Simulation summary

ordered Hf₀.₅Ti₀.₅S₂ (P2/m) was studied in r²SCAN+rVV10, where its vibrational free energy at 50 K equals 41 meV atom⁻¹, its vibrational free energy at 100 K equals 38 meV atom⁻¹, its vibrational free energy at 200 K equals 23 meV atom⁻¹, its vibrational free energy at 298 K equals -2 meV atom⁻¹, its vibrational free energy at 600 K equals -118 meV atom⁻¹ and its vibrational free energy at 1000 K equals -331 meV atom⁻¹.
Bi2MgPtO6 (P21/c) (at 300 K) was studied in DFT (r2SCAN), where its phonon thermal conductivity along the a axis equals 5.1 W/m-K, its lattice thermal conductivity κ_l in the b direction equals 3.4 W/m-K and its lattice thermal conductivity κ_l in the c direction equals 4.5 W/m-K.
FeCoF₄ (P2₁/c) was studied in r²SCAN+U and HSE06, where its band center of the strongest IR absorption equals 415 cm-1, its intensity of the strongest IR band equals 328 km/mol, its total IR intensity equals 1397 km/mol and its highest polar LO phonon frequency equals 539 cm-1.
MnBiS₂Cl (Pnma) was studied in DFT (r2SCAN), where its average Bi vibrational frequency ω_av equals 76 cm-1, its average Mn vibrational frequency ω_av equals 132 cm-1, its average S vibrational frequency ω_av equals 229 cm-1 and its average Cl vibrational frequency ω_av equals 143 cm-1.